Simulation summary

With r2SCAN+D4, we obtain for LaBiO2S in P21/m a hole effective mass mh* harmonically averaged over directions of 1.311 m₀ and a maximum phonon frequency at Γ (simulation cell) of 460.5 cm-1.